compound  space group  system  functional  remark  result  experiment
WAlO4  Cmmm  +2% biaxial strain in the (001) plane  DFT-LDA  -  calculated VBM–CBM gap 0.00 eV  -
Li2BaSbP  I4mm  -  DFT (r2SCAN)  -  calculated VBM–CBM gap 0.29 eV  -
V3CrSe8  P-3m1  -  DFT-LDA  -  calculated VBM–CBM gap 0.00 eV  -
Ga2Al2AsSb3  Cm  -  OFR2  -  calculated VBM–CBM gap 0.56 eV  -
CsClF  I4/mmm  -  DFT (PBEsol)  doubtful  hole effective mass mh* harmonically averaged over directions 4.386 m_e  -
Sn2S2SeTe  P3m1  -  r2SCAN+rVV10  -  V/N 26.1 Å³/atom  -
InGaS2Se  Cmc21  -1.5% [010] uniaxial strain  rVV10  -  V/N 24.0 Å³/atom  -
stannite Cu2HgSiTe4  -  -  DFT (PBEsol)  doubtful: the gap is so narrow that the bands may be crossed or inverted  calculated minimum direct band gap 0.051 eV  -
MgCr2SnO6  R3  same cell size and shape as MnCr2SnO6  hybrid DFT (HSE06)  -  net spin moment 0.60 μ_B/atom  -
Sr2SCl2  R-3m  -  r2SCAN+D3(BJ)  -  softest optical mode frequency at q = 0 (negative if unstable) 71.16 cm^-1; average lattice thermal conductivity at 300 K 3.530 W/mK; basal-plane (⊥ c) lattice thermal conductivity at T = 300 K 4.769 W/mK; mean κ_lat of the monoisotopic crystal at T = 300 K 3.555 W/mK  -
NaCdPS4  I-4  -  DFT (PBEsol)  -  second-order elastic constant C13 21.59 GPa; second-order elastic constant C33 27.58 GPa; second-order elastic constant C44 1.52 GPa; Hill-averaged Poisson ratio 0.434; longitudinal sound speed in the polycrystalline material 3.302 km s⁻¹; transverse sound velocity vt of the polycrystalline aggregate 1.131 km s⁻¹  -
CaAuMgSi2  I-4m2  -  hybrid DFT (HSE06)  -  V/N 19.4 Å³/atom  -
K3Ag3Sb2  R-3m  -  PET-OMat-S (machine-learned potential)  -  softest optical mode frequency at q = 0 (negative if unstable) 43.24 cm^-1  -
La2Rh  R-3m  -2.4% biaxial strain in the (0001) plane  DFT (r2SCAN)  -  calculated VBM–CBM gap 0.00 eV  -
NaAlAsH  P63mc  9 GPa  PBEsol+D3(BJ)-ATM  without LO-TO splitting  top zone-centre optical mode 1761 cm^-1  -
TaW2ReP4  P-6m2  -  WC  doubtful: it includes the strain energy of another functional's geometry  ΔEf -0.52 eV per atom  -
K2TeBr4  I4/mmm  -  DFT (PBEsol)  -  ΔEf -1.24 eV per atom  -
Hf2ZrTe5Se  Cm  -  optB88-vdW  -  ΔEf -1.00 eV per atom  -
Ba4SbCl5  Immm  -  hybrid DFT (HSE06)  -  hole effective mass mh* harmonically averaged over directions 0.696 m_e  -
IrTeBr  P3m1  -  PET-MAD-S 1.6+D3(BJ) (machine-learned potential)  -  V/N 25.4 Å³/atom  -
Mo3Ni2  C2/m  same cell size and shape as Fe3Ni2  OFR2  -  N(E) within ~0.2 eV of EF 0.401 states/eV per atom  -
CdSnAs2 (cadmium tin arsenide)  P-4m2  -  hybrid DFT (HSE06)  doubtful: it includes the strain energy of another functional's geometry  ΔEf -0.18 eV per atom  CdSnAs2 (I-42d): formation enthalpy = -60.7 kJ/mol
YAlO3 (yttrium orthoaluminate)  P3m1  -  GAM  -  hole effective mass mh* harmonically averaged over directions 1.533 m_e; Voigt–Reuss–Hill shear modulus 38.31 GPa; Young's modulus (Voigt–Reuss–Hill average) 93.92 GPa; second-order elastic constant C11 240.8 GPa; second-order elastic constant C12 80.50 GPa  -
MnAlGe (manganese aluminum germanide)  I4mm  -  HISS  -  calculated minimum direct band gap 2.532 eV  -